Within LAK with a full core hole on r2SCAN geometries, an O atom (neighbours Ga at 1.86 Å (which has 5 O), Zn at 1.93 Å (4 O), Zn at 1.98 Å (5 O)) in amorphous InGaZnO4 (defect-free, quenched sample 6, 1 eV broadening, energy scale calibrated to ZnO's measured peak) (remark: not checked against measurements; a learned potential made the glass) is found to have a peak cross-section of the O K-edge absorption (1st of 4 peaks) of 1.15 Mb, a peak cross-section of the O K-edge absorption (2nd of 4 peaks) of 0.72 Mb, a peak cross-section of the O K-edge absorption (3rd of 4 peaks) of 0.83 Mb and a peak cross-section of the O K-edge absorption (4th of 4 peaks) of 0.39 Mb.